{"compound": "Mn3Sn", "space_group": "P63/mmc, No. 194", "method": "GGA-PBEsol", "total magnetic moment per atom [μ_B/atom]": 1.25}